First-principles data

optB88-vdW//rev-vdW-DF2 gives the reaction BHOC(CF3)(CHC(CF3)(O))* → BOC(CF3)(CHC(CF3)(O))* + H* on Rh(211) (remark: not checked against measurements) a reaction energy relative to isolated adsorbed species, without coadsorbate interactions of -0.80 eV.
RPBE//rev-vdW-DF2 gives the decomposition CH₃NCH₂* → CH₂NCH₂* + H* over Si-terminated PtSi(011), indexed with b < a < c (remark: not checked against measurements) a reaction energy relative to isolated adsorbed species, without coadsorbate interactions of 0.39 eV.
r²SCAN+rVV10 predicts that the reaction O-H* + HfCl4 → O-HfCl3* + HCl (first ligand exchange) on bixbyite In₂O₃(111) ALD starting surface with 3.4 bridging hydroxyls (OH) per nm² (lateral cell area of 1.78 nm²) (remark: not checked against measurements; other bonds change too) has an energy of reaction between isolated reactants and isolated products of -1.00 eV, a ΔE_rxn from the separated reactants to the adsorbed products, prior to desorption of -1.39 eV and a product desorption energy of 0.39 eV.
HSE06-D3(BJ)//r²SCAN+rVV10 with a CCSD(T) cluster correction gives the reaction N-SiH(NMe2)2* + NH2 → N-Si(NMe2)2* + NH3 (hydrogen abstraction by a radical; following N-H* + SiH(NMe2)3 → N-SiH(NMe2)2* + HNMe2; the grafted Si is bonded to one NH of the surface) on (0001)-oriented beta-Si₃N₄ with surface concentrations of 6.0 NH₂/nm2 and 6.0 NH/nm2 (lateral cell size 1.50 nm²) (remark: not checked against measurements) an E(separated products) − E(separated reactants) of -0.59 eV, an energy of the adsorbed products relative to the separated reactants, prior to desorption of -0.86 eV and a gaseous product desorption energy of 0.26 eV.
r²SCAN+rVV10//rev-vdW-DF2 predicts that the reaction CH3CH2CH* → CH3CH2C* + H* on N/Ti-terminated TiN(100) (remark: not checked against measurements) has a reaction energy relative to isolated adsorbed species, without coadsorbate interactions of 0.66 eV.
rev-vdW-DF2//r²SCAN+rVV10 gives the etch step *MoOF3 + *F → MoOF4(g) (the Mo is an adatom, and takes F from the terrace) on Mo(110) with 8.0 F/nm² on the terrace (A = 1.12 nm² per surface cell) (remark: not checked against measurements; the reference surface isn't in its lowest form) an E_rxn to the isolated products of 3.25 eV, a reaction energy excluding product desorption of 0.33 eV and an E_des of the gaseous product of 2.92 eV.
r²SCAN+rVV10//rev-vdW-DF2 predicts that decomposition of surface-bound Ru(CO)₃ to Ru(CO)₂* and CO* on Ru/Si-terminated CsCl-type RuSi (110) (remark: this method puts whole depositions too far uphill) has a reaction energy relative to isolated adsorbed species, without coadsorbate interactions of -0.27 eV.
r²SCAN+rVV10 gives the etch step HBr(g) → Br (on 1 Hf) + H (on 1 O) (HBr splitting its H-Br bond, starting over Hf and O) on clean (1̄11) facet of m-HfO₂ (A = 1.31 nm² per surface cell) (remark: not checked against measurements) a reaction energy relative to the separated reactants of -2.24 eV.
r²SCAN on r²SCAN+rVV10 geometries gives the reaction C=C + H2O → C(OH)-CH of one molecule with one C=C bond in hydrogen-containing amorphous carbon (36 at.% H, cell formula C₉₆H₅₄) (at one 1.34 Å bond picked for a low transition state, with the attacked C bonded to 3 C, and the double bond's other C to 1 H and 2 C at angles of 116° and 128° to the bond) (remark: the same calculation in r2SCAN+rVV10 missed its lab check on reaction energies; the glass is a bond-switching model) an energy of the product minus that of the free molecule plus the empty glass of -0.35 eV.
ωB97M-V//r²SCAN+rVV10 predicts that the reaction H* + H* → H2(g) (recombinative desorption) at neighbouring atoms of two dimers in one row (Si-H and Si-H) on H-covered Si(001)-2×1, with one Ge atom in the nearest like top site that isn't bonded to the site (2.36 nm² cell) (remark: not checked against measurements) has an energy of reaction to the separated products of 2.71 eV, a surface reaction energy excluding product desorption of 2.66 eV and a product desorption energy of 0.05 eV.
rev-vdW-DF2 on r²SCAN+rVV10 geometries gives the reaction Si-N + HF → Si-F + H-N of one molecule with one Si-N bond in amorphous Si4O5N2 (at one 1.62 Å bond picked for a low transition state, with the attacked Si bonded to 3 N and 1 O, and the leaving N to 2 Si at an angle of 142° to the bond) (remark: the same calculation in r2SCAN+rVV10 missed its lab check on reaction energies; a learned potential made the glass; the attacked bond doesn't fully break) an energy of the product minus that of the free molecule plus the empty glass of -1.76 eV.
r²SCAN+rVV10//rev-vdW-DF2 predicts that the reaction Co(PF3)3* → Co(PF3)2* + PF3* on Al/Co-terminated CoAl(110) (remark: this method puts whole depositions too far uphill; the slab's lower magnetic state isn't used) has a reaction energy relative to isolated adsorbed species, without coadsorbate interactions of -0.52 eV.
r²SCAN+rVV10//rev-vdW-DF2 gives the reaction NHN* → N2* + H* on W(110) (remark: not checked against measurements) a reaction energy relative to isolated adsorbed species, without coadsorbate interactions of -0.54 eV.
HSE06-D3(BJ)//r²SCAN+rVV10 predicts that the reaction O-H* + MoCl5 → O-MoCl4* + HCl at a full inhibitor layer of (dimethylamino)trimethylsilane (bound by SiMe3(NMe2) + H* → SiC3H9* + C2H7N; 2.5 per nm²), less one molecule per cell, on NH₂/OH/NH-terminated amorphous Si₂N₂O (1.7, 3.4 and 3.4 groups/nm², respectively) (slab cell with a surface area of 1.18 nm²) (remark: not checked against measurements; its edge-sharing tetrahedra may be unusually reactive; one patch of a glass that a learned potential made; the slab has a lower form) has a reaction energy with the products still adsorbed, referenced to the separated reactants of -1.59 eV and a ΔE, separated reactants → separated products of -1.15 eV.
optB88-vdW//r²SCAN+rVV10 gives the reaction O-H* + HfCl4 → O-HfCl3* + HCl at a full inhibitor layer of (dimethylamino)trimethylsilane (bound by SiMe3(NMe2) + H* → SiC3H9* + C2H7N; 3.0 per nm²) on monoclinic ZrO₂(1̄11), hydroxylated (4.5 bridging OH per nm²) (slab cell with a surface area of 1.33 nm²) (remark: not checked against measurements; the separated products may be too high) a ΔE, separated reactants → separated products of 1.92 eV.
r²SCAN+rVV10//rev-vdW-DF2 predicts that the dissociation of adsorbed NH into adsorbed H and N on Si-terminated tetragonal WSi₂(112) (remark: not checked against measurements) has a reaction energy relative to isolated adsorbed species, without coadsorbate interactions of -0.16 eV.
r²SCAN+rVV10 gives the reaction C2H5* → H* + C2H4(g) (β-hydride elimination; the group's β H atom goes to a surface P atom that is bonded to its site) at the two atoms of one dimer (Ga-C2H5 and bare P) on otherwise adsorbate-free GaP(001) in the 2×4 mixed-dimer structure (lateral cell area of 2.36 nm²) (remark: not checked against measurements) an energy of reaction to the separated products of 1.08 eV, a surface reaction energy excluding product desorption of 0.74 eV and a product desorption energy of 0.35 eV.
r²SCAN+rVV10 gives the etch step (*Si)SiF3 + HF(g) + NH3(g) → *SiH + NH3(g) + SiF4(g) (HF breaking the last Si-Si back bond, with NH3 as the proton's relay; once the site has reacted with 2 HF) on hydrogen-terminated silicon (110) with one Si-H bond per top-layer atom (1.25 nm² slab model) (remark: not checked against measurements; may include the relief of strain in an etched pit) an E(separated products) − E(separated reactants) of -2.60 eV, a ΔE (separated reactants → adsorbed products) of -3.00 eV and a total desorption energy of the two gaseous products of 0.41 eV.
optB88-vdW//rev-vdW-DF2 predicts that the reaction Ni(iPr-amd)2* → Ni(CH3CH(CH3)NC(CH2)NCH(CH3)CH3)(iPr-amd)* + H* on Si-terminated NiSi2(111) (iPr-amd: N,N'-diisopropylacetamidinate) (remark: this method puts whole depositions too far uphill) has a reaction energy relative to isolated adsorbed species, without coadsorbate interactions of -0.47 eV.
r²SCAN+rVV10//rev-vdW-DF2 predicts that SiHF₂_ads → SiHF_ads + F_ads on silicon-terminated Mo₃Si(110) (remark: not checked against measurements) has a reaction energy relative to isolated adsorbed species, without coadsorbate interactions of 0.28 eV.
optB88-vdW//rev-vdW-DF2 gives the dissociation of adsorbed SiCl(CH₃)₃ into adsorbed Si(CH₃)₃ and Cl on Cu(111) (remark: not checked against measurements) a reaction energy relative to isolated adsorbed species, without coadsorbate interactions of -0.04 eV.
ωB97M-V//r²SCAN+rVV10 predicts that the reaction NH2* + H* → NH3(g) (recombinative desorption) at an adatom and the nearest rest atom (N-H and Ga-NH2) on otherwise hydrogen-terminated GaN(0001) 2×2 surface with nitrogen adatoms (lateral cell area of 1.05 nm²) (remark: not checked against measurements) has an energy of reaction to the separated products of 3.35 eV, a surface reaction energy excluding product desorption of 1.78 eV and a product desorption energy of 1.57 eV.
optB88-vdW//rev-vdW-DF2 predicts that the TiSi(210) surface reaction CH₂CHCHC* → CHCHCHC* + H* (Si-terminated slab, cell edges b < c < a) (remark: not checked against measurements) has a reaction energy relative to isolated adsorbed species, without coadsorbate interactions of -0.27 eV.
optB88-vdW//rev-vdW-DF2 gives O–P bond cleavage in adsorbed PO on Ir(111), leaving O* and P* (remark: not checked against measurements) a reaction energy relative to isolated adsorbed species, without coadsorbate interactions of 0.30 eV.
r²SCAN+rVV10 gives the reaction HfCl4 → HfCl3* + Cl* at a full inhibitor layer of methanesulfonic acid (bound by MeSO3H → CH3SO3* + ½ H2; 5.7 per nm²) on bare Ru(0001) slab (slab cell with a surface area of 1.57 nm²) (remark: not checked against measurements; a product has no bond to the surface, and might desorb; includes a rearrangement of the surface; the inhibitors move aside, over an unknown barrier) a reaction energy with the products still adsorbed, referenced to the separated reactants of -0.71 eV.
rev-vdW-DF2 predicts that the reaction CNH* → NH* + C* on Si-terminated NbSi2(10-12) (remark: not checked against measurements; the surface itself rearranges) has a reaction energy relative to isolated adsorbed species, without coadsorbate interactions of -0.43 eV.
RPBE//rev-vdW-DF2 predicts that loss of one H atom from adsorbed SiH₂Cl to the surface, forming SiHCl* and H*, on Si-terminated TiSi₂ (C54) (111) (remark: not checked against measurements) has a reaction energy relative to isolated adsorbed species, without coadsorbate interactions of -0.25 eV.
RPBE//r²SCAN+rVV10 predicts that the reaction 2 As (top layer) → As2(g) + a dimer vacancy (desorption of a group V dimer) at the two atoms of one dimer (bare As and bare As) on clean Si(001)-2×1 at an in-plane strain of +3.0% (lateral cell area of 2.51 nm²) (remark: not checked against measurements) has an energy of reaction to the separated products of 4.18 eV.
ωB97M-V//r²SCAN+rVV10 gives the reaction O-H* + Hf(OiPr)4 → O-Hf(OiPr)3* + iPrOH (Hf(OiPr)4 = tetraisopropoxohafnium) on methylated amorphous SiO₂ with 2.8 Si-CH₃/nm² and 1.4 OH/nm² (model of SiOCH) (slab cell with a surface area of 1.45 nm²) (remark: not checked against measurements; one patch of a glass that a learned potential made; the slab may have a lower form) a reaction energy with the products still adsorbed, referenced to the separated reactants of -1.88 eV, a ΔE, separated reactants → separated products of -0.84 eV and a by-product desorption energy of 1.04 eV.
optB88-vdW//rev-vdW-DF2 gives the reaction MoCp(NH)* → MoCpN* + H* on Mo/N-terminated β-Mo2N(001) (remark: this method puts whole depositions too far uphill) a reaction energy relative to isolated adsorbed species, without coadsorbate interactions of 0.48 eV.
r²SCAN+rVV10 gives the reaction [C6H6N]* + MoCl5 → Cl* + [C6H6N]MoCl4 at a full inhibitor layer of aniline (bound by aniline + OH* → C6H6N* + H2O; 2.7 per nm²) on amorphous MoO₃ with 4.1 OH/nm² (model of the native oxide on Mo) (slab cell with a surface area of 1.46 nm²) (remark: not checked against measurements; one patch of a glass that a learned potential made) a reaction energy with the products still adsorbed, referenced to the separated reactants of -0.05 eV.
r²SCAN+rVV10//rev-vdW-DF2 gives Al(N(CH₃)₂)_ads + H_ads → Al_ads + HN(CH₃)₂_ads on an IrAl(110) slab with a mixed Al/Ir top layer (remark: this method puts whole depositions too far uphill) a reaction energy relative to isolated adsorbed species, without coadsorbate interactions of 0.97 eV.